First-principles data

Q: What does HSE06 give for P replacing As (site 6 of 6) in indium gallium arsenide (In5GaAs6) [P3m1] (site fraction 1/18)?
A: The theoretical width of the largest electronic gap close to E_F is 0.376 eV and the theoretical ε(lowest unoccupied) − ε(highest occupied) is 0.376 eV.

Q: What does r2SCAN+rVV10 give for the (10-10) surface of MgYNi2Si2 [P-3m1] (17.4 Å film)?
A: The DOS near E_F (about ±0.2 eV) is 0.529 states/eV per atom.

Task: estimate the GGA-PBEsol result for Cd replacing Al in platinum aluminum silicide (Pt5AlSi) [P4/mmm] (site fraction 1/4) (remark: doubtful).
Answer: substitution energy E_sub 2.18 eV

Q: What does EV93 give for Mg replacing Ir in L12 Ir3Nb (site fraction 1/24)?
A: The DOS near E_F (about ±0.4 eV) is 0.443 states/eV per atom.

Task: estimate the PBEsol+DMFT result for Zn replacing Fe in fct PtFe (6.25% Zn doping).
Answer: largest persistent d-electron local moment in the paramagnet 2.753 μB and largest equal-time local magnetic moment of any d shell 2.934 μB

Q: What does LDA give for the (11-20) surface plane of VTi3C2Sb2 [P3m1] (4.8 Å thick film) (remark: doubtful: it includes the strain energy of another functional's geometry)?
A: The surface energy γ is 2.13 J m⁻².

Q: What does GGA-PBEsol give for the (010) surface of Sc3AlN4 [Pmmn] (11.1 Å film)?
A: The theoretical bandgap energy is 0.34 eV.

Task: estimate the r²SCAN result for the (010) surface plane of AgAl3 intermetallic [Pmmn] (4.0 Å thick film).
Answer: workfunction 4.52 eV

Task: estimate the r²SCAN result for a neutral Hf vacancy in Cr4Hf2Ge5 [Ibam] (44-atom cell) (remark: doubtful).
Answer: DOS near E_F (about ±0.4 eV) 0.609 states/eV per atom, electron spin polarization in an energy window around E_F 15.59 %, total magnetic moment per cell 18.15 μB and largest local spin magnetic moment μ_spin 2.576 μB

Task: estimate the r2SCAN+rVV10 result for wurtsalt ZnZrN2 [P3m1].
Answer: theoretical bandgap energy 2.47 eV

Q: What does HSE06 give for Zn replacing Sn in Sc5Ga2Sn intermetallic [Fmmm] (site fraction 1/4)?
A: The substitution energy E_sub is 1.62 eV.

Task: estimate the r2SCAN+SOC result for the (110) surface plane of Nb8Sn intermetallic [I4/mmm] (13.9 Å thick film).
Answer: surface energy γ 2.61 J m⁻²